formula & case & functional & remark & non-radiative electron-capture barrier by Marcus theory, starting from charge state 0 [eV] \\
\hline
baddeleyite-type hafnia & Mg-H pair (Mg(Hf)–H(i)), total magnetization (μB): 1 for q = 0, 0 for q = -1 & HISS & one charge is never the lowest (negative U); from an extrapolated curve; such barriers missed their lab check, and real ones can be far lower & 2.17 \\